Simulation summary

Q: What does PBEsol on r2SCAN+rVV10 geometries give for an unsupported 6-cation-layer HfO2 (101) slab cleaved from the tetragonal P42/nmc phase (Miller indices based on a 3.6 × 3.6 × 5.2 Å unit cell, unpassivated, 2 La_Hf + 1 V_O per 45 Å² cell, La in the surface cation layer) (remark: the same calculation in r2SCAN+rVV10 missed its lab check; the doped film is only metastable; includes the doped film's leaving its phase with the dopants in the middle)?
A: The seg. energy w.r.t. mid-film (negative means favorable) is -0.562 eV per La.